Simulation summary

Co4 Mg1 S8 Zn1 (F4̄3m), -2% biaxial strain in the (111) plane by GW (G₀W₀@r²SCAN) (remark: doubtful: the k-points may have missed a band edge, or a crossing of bands) → calculated E_gap 1.46 eV
NaCl-type YSe, at 4.5 GPa by DFT (LDA) → calculated E_gap 0.00 eV [experiment: YSe (Fm-3m) at ambient pressure: band gap = 0 eV (a metal, no gap)]
Ag1 Au5 Cu1 (Imm2) by HISS → calculated E_gap 0.00 eV
Al1 Mn1 Pb1 (P4/nmm), on the lattice of MnAlGe by DFT-PBEsol → calculated E_gap 0.00 eV
K1 Na1 O4 Zn3 (Cm), +2.25% biaxial strain in the (001) plane by DFT-PBEsol → calculated E_gap 1.17 eV
As3 P2 Sb1 Sc3 Ti3 (Cm), on the lattice of Y3Sc3P2As3Sb by PBEsol+DMFT → calculated E_gap 0.00 eV
Hg1 S3 Se1 Zn3 (Amm2) by hybrid DFT (HSE06) → calculated E_gap 2.00 eV
BaCoSeSO8 (Cm), spins 120° spiral by DFT-PBEsol (remark: doubtful) → calculated E_gap 0.23 eV
Al2STe2 (Imm2) by hybrid DFT (HSE06) → calculated E_gap 3.29 eV
Cu1 O3 Sn2 (Pmmn) by mTASK → calculated E_gap 0.00 eV
Sc5P4S (I4/mmm), at 6 GPa by DFT (LDA) → calculated E_gap 0.00 eV
rock-salt ZnSe, at 8 GPa by DFT-PBEsol → calculated E_gap 0.00 eV [experiment: ZnSe (phase not stated) at ambient pressure: band gap = 2.7 eV (300 K, direct; zincblende and wurtzite not distinguished)]